DFT results

Crystal, Space group, System, Functional, Remark, Result
Fe2GaC, P-6m2, "biaxial ε∥ = -2%, (10-10) plane", hybrid DFT (HSE06), -, magnetic moment 0.0 μ_B/atom
Li3TaSSe3, R3m, -, DFT (r2SCAN), -, volume per atom 30 A^3/atom
Al2TaC2, Immm, under 3 GPa, DFT (LDA), -, density of states N(E) averaged over approximately EF ± 0.2 eV 0.426 states/eV per atom
Zn2InAl3O8, Cm, -, DFT (r2SCAN), -, volume per atom 10 A^3/atom
ytterbium(II) bromide (YbBr2), Pnnm, -, DFT (r2SCAN), -, bulk modulus K 25 GPa
Co3Si, P63/mmc, "+3% [0001] uniaxial strain, lateral dimensions fixed", GFN1-xTB (tight binding), -, strain energy 11.56 meV atom⁻¹; uniaxial stress σ (positive in tension) 10.02 GPa
BaSrMg2Ag2, Cmcm, -, PET-MAD-S 1.6 (machine-learned potential), -, bulk modulus K 30 GPa
Sr2RhAl, R3m, -, hybrid DFT (HSE06), -, calculated band gap 0.0 eV
Ba2Na2Te2Se, C2/m, -, DFT (r2SCAN), -, volume per atom 38 A^3/atom
NiZn2Al, P63/mmc, -, optB86b-vdW, -, volume per atom 14 A^3/atom
Pd5PbSb, P4/mmm, -, PET-OMAD-S (machine-learned potential), -, frequency of the lowest Γ-point optical mode (negative values denote imaginary frequencies) 79.21 cm-1
C6H11NO2, Pna21, under 6 GPa, r2SCAN+D3(BJ), doubtful, hole eff. mass (directional harmonic avg.) 1.634 m_0
V10Ru, C2/m, -, hybrid DFT (HSE06), -, volume per atom 13 A^3/atom
In2Au4SbBi, Fmmm, -, DFT-PBEsol, -, volume per atom 23 A^3/atom
Au3Cu2, R-3m, -, DFT-PBEsol, -, "ρ 15.84 g/cm³; average nearest-neighbor distance 2.618 Å; lattice parameter a 2.791 Å; cell length c 33.47 Å; ⟨dNN⟩ (Au site, 12-fold coordination) 2.834 Å"
Hf7SiC2N2, Pmm2, -, hybrid DFT (HSE06), -, calculated band gap 0.0 eV
Na3SbTe4, Cmmm, -, PET-MAD-S 1.6 (machine-learned potential), doubtful: it relaxed to a cell whose proportions differ from the given one's by over 8%; without LO-TO splitting, highest Γ-point phonon frequency 178 cm-1
In6AlN3As4, R3m, -, hybrid DFT (HSE06), -, calculated band gap 0.0 eV
MgCdScN, R3m, -, HISS, -, density of states N(E) averaged over approximately EF ± 0.4 eV 0.348 states/eV per atom
Na5CuO2Te, P4/mmm, +3.6% shear strain between [100] and [001], MACE-MPA-0 (machine-learned potential), -, strain energy 0.969 meV atom⁻¹; shear stress 0.402 GPa
LiTaPt2, P4/mmm, -, DFT-PBEsol, without LO-TO splitting, highest Γ-point phonon frequency 472 cm-1
Pt2Ni3Al5, C2/m, "+3% biaxial strain in (001), no Poisson relaxation", optB88-vdW, -, calculated band gap 0.0 eV
TiTa2W5, Pm, -, DFT-PBEsol, -, formation enthalpy -0.1 eV atom⁻¹
C4H5N3O2, P1, at 2 GPa, PBEsol+D3(BJ), -, hole eff. mass (directional harmonic avg.) 1.575 m_0